DFT results

ordered BaTe₀.₅Se₀.₅ [P4/mmm] (m/n superlattice, m = 1, n = 1) was studied in DFT (LDA), where its computed Eg equals 1.52 eV. Cd2Zn2Se2TeS [P3m1] (2 + 2 superlattice) was studied in DFT (PBE), where its average electron effective mass equals 0.09 m_0. Within DFT (LDA), BaSrPt₂As₂ [P-6m2] (m/n superlattice, m = 2, n = 2) is found to have a volume of 23.7 Å3/atom. Within PET-MAD-S 1.6 (machine-learned potential), ordered Zr₀.₅Ti₀.₅ [P-3m1] (m/n superlattice, m = 2, n = 2) is found to have a volume of 20.6 Å3/atom. Within WC, GaAlSbAs [Cm] (m/n superlattice, m = 2, n = 2) (remark: doubtful: it includes the strain energy of another functional's geometry) is found to have a formation enthalpy of -0.23 eV atom⁻¹. A sheet of MoTe2 (two layers, parallel, Te over Mo) was studied in HSE06@PBE (remark: doubtful: the step to a band edge, which was taken from another method's bands, may not hold here), where its computed minimum direct band gap equals 1.572 eV. A freestanding sheet of gallium(II) selenide (180°-twisted bilayer with Se in the hollow position) was studied in hybrid DFT (HSE06), where its computed Eg equals 2.30 eV. Within DFT (LDA), FeCoNi₂B₄ [Pmm2] (m/n superlattice, m = 2, n = 2) is found to have a mean Co–neighbor distance (7 nearest neighbors) of 2.097 Å.